Computed values

crystal, system, theory, result
iron thiophosphate, "neutral Fe monovacancy in a sheet, supercell of 30 atoms", PBEsol, geometric thickness (center to center of the outermost atoms) 3.031 Å; average outward displacement of the defect's nearest neighbors 0.147 Å; maximum host-atom displacement 0.188 Å
BiSbSe3, "neutral Sb antisite on the Se site (next to 3 Sb) in a sheet, supercell of 35 atoms at an in-plane biaxial strain of +1.5%", PBEsol, geometric thickness (center to center of the outermost atoms) 7.170 Å; average outward displacement of the defect's nearest neighbors -0.061 Å; maximum host-atom displacement 0.085 Å
TaMoSe4, "Bi atom occupying a Ta lattice site in a sheet, 16.7% Bi doping", PBE, "geometric thickness (center to center of the outermost atoms) 3.421 Å; ⟨dNN⟩ (dopant site, 6-fold coordination) 2.840 Å; relative change in area per atom 2.079 %"
germanium(II) telluride, "Sb atom occupying a Ge lattice site in a sheet, 12.5% Sb doping", PBE, "geometric thickness (center to center of the outermost atoms) 3.061 Å; ⟨dNN⟩ (dopant site, 3-fold coordination) 2.963 Å; relative change in area per atom 1.090 %"
PbCdTe2, "neutral Te-on-Cd antisite in a sheet, 36-atom cell", PBE, geometric thickness (center to center of the outermost atoms) 5.927 Å; average outward displacement of the defect's nearest neighbors 0.259 Å; maximum host-atom displacement 0.513 Å
PdNb2S3Se3, "neutral Nb monovacancy (next to 4 S and 3 Se) in a sheet, supercell of 27 atoms", r2SCAN, geometric thickness (center to center of the outermost atoms) 3.423 Å; average outward displacement of the defect's nearest neighbors 0.038 Å; maximum host-atom displacement 1.544 Å
aurous bromide, "Te atom occupying a Br lattice site in a sheet, 25% Te doping", PBEsol, "geometric thickness (center to center of the outermost atoms) 3.614 Å; ⟨dNN⟩ (dopant site, 2-fold coordination) 2.544 Å; relative change in area per atom 11.07 %"
ScTeCl, "Si atom occupying a Sc lattice site in a sheet, +1% in-plane biaxial strain, 25% Si doping", PBEsol, "geometric thickness (center to center of the outermost atoms) 3.155 Å; ⟨dNN⟩ (dopant site, 6-fold coordination) 2.906 Å; relative change in area per atom 0.000 %"
Bi3Sb3Se4Te5, "neutral Se antisite on the Te site (site 5 of 5) in a sheet, supercell of 30 atoms", LDA, geometric thickness (center to center of the outermost atoms) 7.219 Å; average outward displacement of the defect's nearest neighbors -0.025 Å; maximum host-atom displacement 0.049 Å
BiSbSTe2, "neutral Sb-on-Te antisite (next to 2 Bi and 1 Sb) in a sheet, 20-atom cell", PBEsol, geometric thickness (center to center of the outermost atoms) 7.016 Å; average outward displacement of the defect's nearest neighbors -0.080 Å; maximum host-atom displacement 0.170 Å
aluminium antimonide, "neutral Al monovacancy in a sheet, supercell of 36 atoms", PBEsol, geometric thickness (center to center of the outermost atoms) 6.183 Å; average outward displacement of the defect's nearest neighbors -0.185 Å; maximum host-atom displacement 0.273 Å
GeSb2Se4, "neutral Se monovacancy (site 4 of 4) in a sheet, supercell of 28 atoms", rev-vdW-DF2, geometric thickness (center to center of the outermost atoms) 10.44 Å; average outward displacement of the defect's nearest neighbors -0.073 Å; maximum host-atom displacement 0.113 Å
TaNbW2S8, "neutral Ta-on-W antisite in a sheet, 36-atom cell", PBE, geometric thickness (center to center of the outermost atoms) 3.164 Å; average outward displacement of the defect's nearest neighbors 0.039 Å; maximum host-atom displacement 0.059 Å
tin(II) oxide, "F atom occupying an O lattice site in a sheet, 12.5% F doping", PBE, "geometric thickness (center to center of the outermost atoms) 2.450 Å; ⟨dNN⟩ (dopant site, 4-fold coordination) 2.413 Å; relative change in area per atom -0.005 %"
InGa2Al3Te6, "neutral Te monovacancy (next to 3 Al) in a sheet, supercell of 36 atoms", PBE, geometric thickness (center to center of the outermost atoms) 5.505 Å; average outward displacement of the defect's nearest neighbors -0.363 Å; maximum host-atom displacement 0.439 Å
InGaTe2, "Ge substituting for Ga in a sheet, 25% Ge", r2SCAN, "geometric thickness (center to center of the outermost atoms) 5.295 Å; ⟨dNN⟩ (dopant site, 4-fold coordination) 2.770 Å; relative change in area per atom 1.413 %"